{"formula": "cubic InP (indium phosphide)", "sg": "F4̄3m", "case": "perfect 60° dislocation, Burgers vector 1/2⟨110⟩, line along ⟨110⟩, glide plane (111), core structure: glide set, with a 5/7 ring and a single period, dipole array with cores 20 Å apart", "xc": "r2SCAN meta-GGA", "remark": "not checked against measurements", "minimum In-P bond length in the P core [Å]": 2.49, "longest In–P bond length in the P dislocation core [Å]": 2.72, "homonuclear P-P bond length, P core [Å]": 2.21}